Simulation summary

r2SCAN meta-GGA predicts that Ni2IrPt2 (R-3m) has a 3d orbital population per Ni atom (occupied states) of 8.7, an occupied Ni 3d band centre relative to EF of -2.13 eV, a 5d orbital population per Ir atom (occupied states) of 7.9, an occupied Ir 5d band centre relative to EF of -3.64 eV, a 5d orbital population per Pt atom (occupied states) of 9.0 and an occupied Pt 5d band centre relative to EF of -3.65 eV.
r2SCAN+rVV10 gives Tl2(HF2)F (Immm) an electron effective mass along the c axis of 0.53 mₑ, a me*[010] of 0.54 mₑ and a me* along a of 0.73 mₑ.
r2SCAN meta-GGA predicts that LaAg6Sn6 (Immm) has a La 5d projected DOS at the Fermi level (states/eV per La atom) of 0.56, a La 4f projected DOS at the Fermi level (states/eV per La atom) of 0.15, an Ag 4d projected DOS at the Fermi level (states/eV per Ag atom) of 0.053, a Sn 5s projected DOS at the Fermi level (states/eV per Sn atom) of 0.085 and a Sn 5p projected DOS at the Fermi level (states/eV per Sn atom) of 0.37.
r2SCAN+rVV10 gives stannous oxide (SnO) (Pca2_1) an average Bader volume of Sn of 24.1 Å^3 and an average Bader volume of O of 13.9 Å^3.
r2SCAN meta-GGA gives TaMnCoAl (F-43m) a computed Eg of 0.45 eV.
r2SCAN+rVV10 shifted to the HSE06 gap predicts that Cs3Tb2DyTe6 (C2/m) has a n∞ of 2.48, an electronic part of the relative permittivity (εel) of 6.13, a 589 nm refractive index of 2.77, a birefringence Δn at long wavelengths of 0.113, a 589 nm birefringence of 0.212 and a photon energy at which the direct absorption coefficient reaches 1 μm⁻¹ of 2.79 eV.
r2SCAN meta-GGA gives FeNi3 (Imm2) an elastic stiffness C11 of 294 GPa, an elastic stiffness C12 of 125 GPa, an elastic stiffness C13 of 188 GPa, an elastic stiffness C22 of 370 GPa, an elastic stiffness C23 of 123 GPa and an elastic stiffness C33 of 324 GPa.
r2SCAN meta-GGA predicts that La2Mg16Ga (R3m) has an atomic volume of 24.2 Å3/atom.
r2SCAN meta-GGA predicts that barium metaphosphate (BaP2O6) (P2_12_12_1) has an average net Bader charge per Ba atom of 1.73 e, an average net Bader charge per P atom of 3.85 e and an average net Bader charge per O atom of -1.57 e.
r2SCAN+rVV10 gives CsRb5Cl6 (C2/m) an E_form of -2.28 eV/atom.
r2SCAN meta-GGA gives Na2Cr2TiSe6 (C2/m) a saturation magnetization of 0.28 T.
r2SCAN + spin-orbit coupling gives VCrMnGa (F-43m) a spin magnetization μ₀M of 0.68 T.
r2SCAN+rVV10 shifted to the HSE06 gap predicts that C6H8N6O4 (P-1) has a photon energy at which the direct absorption coefficient reaches 1 μm⁻¹ of 4.28 eV, a computed absorption edge offset above Eg of 0.04 eV, a photon energy at which the direct absorption coefficient reaches 10 μm⁻¹ of 4.31 eV, a direct absorption coefficient at 589 nm of 0.00 per μm and a limiting efficiency of a 0.5-micrometre-thick solar cell based on the direct absorption spectrum of 0.0 %.
r2SCAN meta-GGA gives Sr2Ni3Zn2 (C2/m) an atomic volume of 20.8 Å3/atom.
r2SCAN meta-GGA gives Ca2MgGa7 (P-4m2) a mean ε2 over 800–2500 nm (interband only, no Drude term) of 23.
r2SCAN meta-GGA predicts that germania (GeO2) (Pna2_1) has a modulus of rigidity (G) of 21.5 GPa, a Young modulus of 48.1 GPa, a Poisson's ratio of 0.12, a ρ_calc of 3.76 g/cm^3, a bulk modulus of 21.1 GPa and a Ranganathan–Ostoja-Starzewski anisotropy index of 0.86. When GeO2 (amorphous) is measured, the Young's modulus is 43.1 GPa. When GeO2 (amorphous, vitreous) is measured, the shear modulus is 18.1 GPa (298 K) and the Poisson's ratio is 0.197 (298 K). When GeO2 (phase not stated) is measured, the density is 4.28 g/cm³. When GeO2 (rutile, P42/mnm) is measured, the bulk modulus is 258.85 GPa (293 K, adiabatic, Hill average of single-crystal constants, ultrasonic pulse).
r2SCAN meta-GGA predicts that YHfAu4 (P4/mmm) has an atomic volume of 19.5 Å3/atom.
r2SCAN+U+rVV10 predicts that Li3Tl3VCl8 (R-3m) has a saturation magnetization of 0.098 T.
r2SCAN meta-GGA predicts that La4ZnGa3 (I4/mmm) (remark: metallic, and in good metals electrons carry most of the heat) has a B/G ratio of 1.96, a longitudinal speed of sound of 3.76 km/s, a transverse elastic wave velocity vt of 2.07 km/s, a mean acoustic wave velocity of 2.31 km/s, a Debye temperature (ΘD) of 229 K and a minimum phonon thermal conductivity of 0.49 W/m-K.
r2SCAN meta-GGA predicts that Rh3Al (P6_3/mmc) has a λ_dip (reflectance) of 440 nm and a minimum reflectance of the dip of 58 %.
HSE06 hybrid DFT predicts that Ba3AgSb2O9 (P-3m1) has a magnitude of the largest Ag magnetic moment within atomic spheres of 0.48 Bohr magnetons.
r2SCAN meta-GGA gives Ti3MoCo2 (P4/mmm) an interband contribution to ε2 at 0.5 eV of 65, an interband contribution to ε2 at 0.75 eV of 60, an interband contribution to ε2 at 1 eV of 48, an interband contribution to ε2 at 1.25 eV of 32, an interband contribution to ε2 at 1.5 eV of 27 and an interband contribution to ε2 at 2 eV of 27.
r2SCAN meta-GGA predicts that CuS2 (R-3m) has a density of states at the Fermi level of 0.43 per eV per atom.
r2SCAN meta-GGA gives CaPdPt (Imma) an average Bader volume of Ca of 13.2 Å^3, an average Bader volume of Pd of 19.9 Å^3 and an average Bader volume of Pt of 23.0 Å^3.